- elementary step *NH3 → *NH2 + *H on Ru(0001) in the presence of 1.9 adsorbed MeCp per nm², supercell area of 1.59 nm²: RPBE//rev-vdW-DF2 (remark: not checked against measurements) energy of reaction with all species adsorbed separately -0.14 eV
- Ta2O5 in non-crystalline form, reaction Ta-O + HCl → Ta-Cl + H-O of one molecule with one Ta-O bond, breaking one 2.01 Å bond, chosen for its low saddle-point energy, between an attacked Ta with 5 O ligands and a leaving O linking 3 Ta at 100° and 141° to the bond: PBE0-D3(BJ) on r2SCAN+rVV10 geometries (remark: the same calculation in r2SCAN+rVV10 missed its lab check on reaction energies; a learned potential made the glass; the search is unsure in glasses with a metal; the attacked bond doesn't fully break) reaction energy ΔE referenced to the isolated molecule and the bare glass, negative if favorable 0.15 eV
- reaction Ti(HN(CH3)2)(N(CH3)2)(NH2)(Cp)* → Ti(N(CH3)2)(NH2)(Cp)* + HN(CH3)2* on N/Ti-terminated TiN(100): RPBE//rev-vdW-DF2 (remark: this method puts whole depositions too far uphill) energy of reaction with all species adsorbed separately -1.49 eV
- dissociation of adsorbed CH3CCH3 into adsorbed CH3CCH2 and H on Mo/Si-terminated tetragonal MoSi2(110): rev-vdW-DF2 (remark: not checked against measurements) energy of reaction with all species adsorbed separately -0.03 eV
- amorphous SrTiO3, reaction Ti-O + HF → Ti-F + H-O of one molecule with one Ti-O bond, at one 1.8 Å bond picked as typical, with the attacked Ti bonded to 4 O, and the leaving O to 1 Ti and 4 Sr at angles of 83°, 86°, 106° and 120° to the bond: r2SCAN+rVV10 (remark: this method missed its lab check on reaction energies; a learned potential made the glass; other bonds change too; the search is unsure in glasses with a metal; the molecule falls apart with no barrier; the attacked bond doesn't fully break) reaction energy ΔE referenced to the isolated molecule and the bare glass, negative if favorable -0.82 eV
- LiF(100), ligand transfer F* + SiH4 → H* + SiH3F, which hands H to a top Li atom (originally bonded to 5 F), 1.18 nm² supercell: HSE06-D3(BJ)//r2SCAN+rVV10 (remark: not checked against measurements; the product has a lower form) reaction energy from the separated reactants to the separated products 3.40 eV
- non-crystalline SiCN hydrogenated to 21 at.% H (cell formula Si46N32C26H28), reaction Si-H + HBr → Si-Br + H2 of one molecule with one Si-H bond, at one 1.49 Å bond picked for a low transition state, with the attacked Si bonded to H at 1.49, N at 1.81, C at 1.94 and C at 2.13 Å, and the leaving H to 1 Si: PBE0-D3(BJ) on r2SCAN+rVV10 geometries (remark: the same calculation in r2SCAN+rVV10 missed its lab check on reaction energies; the glass is a bond-switching model; this glass's gap and easiest reactions may be those of defects) reaction energy ΔE (from the isolated molecule and bare glass, byproduct released as gas, negative if favorable) -0.84 eV
- fluorinated β-Ga2O3(010), with 11.6 F per nm², ligand transfer F* + SiH2Cl2 → Cl* + SiH2FCl, which hands Cl to a top Ga atom (originally bonded to 3 F and 2 O), 1.37 nm² cell: r2SCAN+rVV10 (remark: not checked against measurements; the ligand ends on another atom; the surface is metastable, as it has a lower form) reaction energy from the separated reactants to the separated products -0.78 eV, product desorption energy 0.17 eV
- the reaction cyclo[CH2CHCHCHCHCH]* → C6H6* + H* on Al/Ru-terminated RuAl(110): r2SCAN+rVV10//rev-vdW-DF2 (remark: not checked against measurements; the slab's lower magnetic state isn't used) energy of reaction with all species adsorbed separately -0.67 eV
- α-quartz SiO2(10-10) at 7.6 vicinal silanol groups/nm², etch step (*O)SiF3 + HF(g) + NH3(g) → *OH + NH3(g) + SiF4(g) (HF breaking the last Si-O back bond, with NH3 as the proton's relay; once the site has reacted with 2 HF), cell area 1.31 nm²: rev-vdW-DF2//r2SCAN+rVV10 (remark: not checked against measurements) reaction energy from separated reactants to separated products -0.15 eV, energy of reaction for the most favourable site examined, with reactants and products at infinite separation -0.32 eV, energy change on forming the adsorbed products from the separated reactants -1.18 eV
- bare Cu(111), reaction NMe2* + H* → HNMe2 (ligand's removal by adsorbed hydrogen; following HNMe2 → NMe2* + H*), 0.88 nm² cell: r2SCAN+rVV10 (remark: not checked against measurements) reaction energy with products at infinite separation 0.44 eV, ΔE(ads. products), pre-desorption reaction energy -0.62 eV, desorption energy of the gaseous product 1.06 eV
- x = 1.75 composition of a-SiOₓ modeled by Si40O70, reaction Si-Si + HBr → Si-Br + H-Si of one molecule with one Si-Si bond, attack at Si bearing 3 O and 1 Si, leaving Si bearing 3 O and 1 Si at 107°, 110° and 112° to the reacting bond, one 2.37 Å bond chosen for low transition-state energy: r2SCAN on r2SCAN+rVV10 geometries (remark: the same calculation in r2SCAN+rVV10 missed its lab check on reaction energies; the glass is a bond-switching model) reaction energy ΔE referenced to the isolated molecule and the bare glass, negative if favorable -0.60 eV
- the reaction cyclo[C(O)CCHCHCHCH]* → cyclo[C(O)CCCHCHCH]* + H* on Ir(100): rev-vdW-DF2 (remark: not checked against measurements) energy of reaction with all species adsorbed separately -0.07 eV
- CH3C(C)NCCHN* → CH3C(C)NC* + HCN* on AlCl-precovered (3.3 nm⁻²) Al/Co-terminated CoAl(110), supercell area of 0.91 nm²: r2SCAN+rVV10//rev-vdW-DF2 (remark: not checked against measurements; the slab's lower magnetic state isn't used) energy of reaction with all species adsorbed separately -1.05 eV
- elementary step Cu(CH3C(O)CHC(CH2)O)* → Cu* + CH3C(O)CHC(CH2)O* on θ-CuAl2(101) with Al/Cu termination: RPBE//rev-vdW-DF2 (remark: this method puts whole depositions too far uphill) energy of reaction with all species adsorbed separately -0.31 eV
- the reaction Al(N(CH3)2)2Cl* → Al(N(CH3)2)Cl* + N(CH3)2* on Al-terminated Ni2Al3(10-11): optB88-vdW//rev-vdW-DF2 (remark: this method puts whole depositions too far uphill) energy of reaction with all species adsorbed separately 0.29 eV
- CoCl2(10-14), ligand transfer Cl* + Al(CH3)3 → CH3* + AlCl(CH3)2, which hands CH3 to a top Co atom (originally bonded to 5 Cl), 1.49 nm² supercell: rev-vdW-DF2//r2SCAN+rVV10 (remark: not checked against measurements; its electronic state is in doubt) energy of the adsorbed product state with respect to the separated reactants -1.25 eV, product desorption energy 1.63 eV
- reaction Rh(hfac)(CO)2* + O* → Rh(CO)2* + CF3C(O)2CHC(CF3)O* on Rh(100), hfac: hexafluoroacetylacetonate: rev-vdW-DF2 (remark: this method puts whole depositions too far uphill) energy of reaction with all species adsorbed separately 0.77 eV
- clean GaN (11-20), reaction Mg(C5H5)2(g) → MgC5H5* + C5H5* (dissociative adsorption; MgC5H5 goes to the Ga atom and C5H5 to the N atom) at two top atoms that face each other across a trough (bare Ga and bare N), 1.14 nm² supercell: ωB97M-V//r2SCAN+rVV10 (remark: not checked against measurements; one fragment hasn't reached its own site) energy of reaction, from isolated reactants to product -0.78 eV
- reaction Co(tmeda)(C2H5)Cl* → Co(tmeda)Cl* + C2H5* on Co(0001), tmeda: tetramethylethylenediamine: RPBE//rev-vdW-DF2 (remark: this method puts whole depositions too far uphill; a pose with a barely broken bond is lower) energy of reaction with all species adsorbed separately -0.41 eV
- Si(100)-(2×1), with one H on each dimer atom, etch step (*Si)2(*SiH)SiCl + Cl2(g) → (*Si)(*SiH)SiCl2 + *SiCl (Cl2 breaking the Si-Si back bond), 1.18 nm² cell: rev-vdW-DF2//r2SCAN+rVV10 (remark: not checked against measurements) reaction energy referenced to the separated reactants -1.78 eV
- reaction Hf(cyclo[CCHCHCHCH])Cp(NH)Cl* → Hf(cyclo[CCHCHCHCH])(NH)Cl* + (Cp)* on Hf/N-terminated HfN(100): rev-vdW-DF2 (remark: this method puts whole depositions too far uphill) energy of reaction with all species adsorbed separately -0.41 eV
- Na2Si2O5 in non-crystalline form, reaction Na-O + HF → Na-F + H-O of one molecule with one Na-O bond, at one 2.39 Å bond picked as typical, with the attacked Na bonded to 4 O, and the leaving O to 1 Si and 5 Na at angles of 80°, 81°, 105°, 117° and 155° to the bond: r2SCAN+rVV10 (remark: this method missed its lab check on reaction energies; a learned potential made the glass; other bonds change too; the search is unsure in glasses with a metal; the molecule falls apart with no barrier) reaction energy ΔE referenced to the isolated molecule and the bare glass, negative if favorable -1.03 eV
- hydrogenated amorphous silicon (a-Si:H) containing 10% hydrogen (H12Si108 supercell), reaction Si-H + H2S → Si-SH + H2 of one molecule with one Si-H bond, one 1.5 Å bond taken as representative, with the attacked Si bonded to 1 H and 3 Si and the leaving H bonded to 1 Si: PBE0-D3(BJ) on r2SCAN+rVV10 geometries (remark: the same calculation in r2SCAN+rVV10 missed its lab check on reaction energies; a learned potential made the glass; some cells of the glass have a lower form) reaction energy ΔE (from the isolated molecule and bare glass, byproduct released as gas, negative if favorable) -0.35 eV